Within binary-encounter-Bethe (BEB) theory on G0W0 levels//ωB97X-D3(BJ), gaseous NiO2 (name: nickel dioxide) (remark: not checked against measurements; a ground state's spin is unsure) is found to have a total electron impact ionisation cross-section at 12 eV of 0.0402 Å², a total electron impact ionisation cross-section at 15 eV of 0.613 Å², a total electron impact ionisation cross-section at 20 eV of 1.87 Å², a total electron impact ionisation cross-section at 30 eV of 3.67 Å², a total electron impact ionisation cross-section at 50 eV of 5.54 Å² and a total electron impact ionisation cross-section at 70 eV of 6.28 Å².
gaseous MnH(CO)5 (name: pentacarbonylhydridomanganese) was studied in binary-encounter-Bethe (BEB) theory on Hartree-Fock orbitals with an ωB97M-V threshold (remark: not checked against measurements; its ionization threshold is unsure), where its total electron impact ionisation cross-section at 12 eV equals 0.794 Å² and its total electron impact ionisation cross-section at 15 eV equals 1.66 Å².
Within binary-encounter-Bethe (BEB) theory on G0W0 levels//ωB97X-D3(BJ), gaseous Ge(OMe)4 (name: tetramethoxygermane) (remark: not checked against measurements) is found to have a total electron impact ionisation cross-section at 12 eV of 0.385 Å², a total electron impact ionisation cross-section at 15 eV of 2.05 Å², a total electron impact ionisation cross-section at 20 eV of 6.50 Å², a total electron impact ionisation cross-section at 30 eV of 13.5 Å², a total electron impact ionisation cross-section at 50 eV of 20.0 Å² and a total electron impact ionisation cross-section at 70 eV of 21.7 Å².
Within binary-encounter-Bethe (BEB) theory on G0W0 levels//ωB97X-D3(BJ), gaseous GeHBr3 (name: tribromogermane) (remark: not checked against measurements) is found to have a total electron impact ionisation cross-section at 12 eV of 0.599 Å², a total electron impact ionisation cross-section at 15 eV of 3.32 Å², a total electron impact ionisation cross-section at 20 eV of 7.60 Å², a total electron impact ionisation cross-section at 30 eV of 12.7 Å², a total electron impact ionisation cross-section at 50 eV of 16.0 Å² and a total electron impact ionisation cross-section at 70 eV of 16.1 Å².
Within binary-encounter-Bethe (BEB) theory on G0W0 levels//ωB97X-D3(BJ), gaseous WF6(PMe3) (name: hexafluoro(trimethylphosphine)tungsten) (remark: not checked against measurements) is found to have a total electron impact ionisation cross-section at 12 eV of 0.136 Å², a total electron impact ionisation cross-section at 15 eV of 0.905 Å², a total electron impact ionisation cross-section at 20 eV of 5.17 Å², a total electron impact ionisation cross-section at 30 eV of 12.7 Å², a total electron impact ionisation cross-section at 50 eV of 20.0 Å² and a total electron impact ionisation cross-section at 70 eV of 22.6 Å².
Within binary-encounter-Bethe (BEB) theory on G0W0 levels//ωB97X-D3(BJ), gaseous TiCl2(OH)2 (name: dichlorodihydroxotitanium) (remark: not checked against measurements) is found to have a total electron impact ionisation cross-section at 12 eV of 0.109 Å², a total electron impact ionisation cross-section at 15 eV of 1.82 Å², a total electron impact ionisation cross-section at 20 eV of 5.08 Å², a total electron impact ionisation cross-section at 30 eV of 9.53 Å², a total electron impact ionisation cross-section at 50 eV of 13.3 Å² and a total electron impact ionisation cross-section at 70 eV of 14.2 Å².
gaseous i-C3F7 (name: heptafluoroisopropyl radical) was studied in binary-encounter-Bethe (BEB) theory on G0W0 levels//ωB97X-D3(BJ) (remark: not checked against measurements), where its total electron impact ionisation cross-section at 12 eV equals 0.0321 Å², its total electron impact ionisation cross-section at 15 eV equals 0.150 Å², its total electron impact ionisation cross-section at 20 eV equals 1.22 Å², its total electron impact ionisation cross-section at 30 eV equals 4.77 Å², its total electron impact ionisation cross-section at 50 eV equals 9.16 Å² and its total electron impact ionisation cross-section at 70 eV equals 11.2 Å².
Within binary-encounter-Bethe (BEB) theory on G0W0 levels//ωB97X-D3(BJ), gaseous HfEtCl3 (name: trichloro(ethyl)hafnium) (remark: not checked against measurements) is found to have a total electron impact ionisation cross-section at 12 eV of 0.244 Å², a total electron impact ionisation cross-section at 15 eV of 2.68 Å², a total electron impact ionisation cross-section at 20 eV of 7.76 Å², a total electron impact ionisation cross-section at 30 eV of 14.4 Å², a total electron impact ionisation cross-section at 50 eV of 19.4 Å² and a total electron impact ionisation cross-section at 70 eV of 20.3 Å².